Computed values

crystal  space group  case  theory  remark  result
BaNiSi  P4/nmm, No. 129  (100) surface, 6.0-Å-thick slab  MACE-MPA-0 (machine-learned potential)  -  surface energy 0.64 J/m2
thortveitite (O₇Sc₂Si₂)  -  Se_Sc defect, on 1 of 8 sublattice sites  HLE17  -  total magnetic moment per cell 1.007 μ_B; max. atomic spin moment ms 0.568 μ_B
La2SnGe2  P4/mbm  neutral Sn-on-Ge antisite, 30-atom cell, from the pure elements  HSE06 hybrid DFT  doubtful: it includes the strain energy of another functional's geometry  formation energy E_f 0.32 eV
CdPbS₂  C2/m, No. 12  -  DD-RSH-CAM  -  calculated band-gap energy 1.31 eV